Calculated properties

Task: estimate the r2SCAN ΔSCF on r2SCAN+rVV10 geometries result for a surface Ir atom (bonded to 9 Ir, and to O of the adsorbate; 1.2 Å below the adsorbate-free surface's top heavy atom; Ir-Ir 2.66 to 2.77 Å, Ir-adsorbate O 1.98 Å) beside reacted acetic acid (split into C2H3O (on Ir and O) and OH (on Ir)) on p(2×2)-O/Ir(111) (0.25 ML, fcc hollow) (θ = 0.98 nm⁻²) (remark: other products may be lower).
Answer: binding energy Eb of the iridium 4f7/2 level with respect to the Fermi energy after calibration to one experimental line 60.96 eV, binding energy offset of the iridium 4f7/2 photoemission peak from the substrate's own peak 0.15 eV, ΔBE_initial(Ir 4f7/2) vs. substrate peak 0.13 eV and Ir 4f7/2 core-level shift from the substrate line (final-state part only) 0.02 eV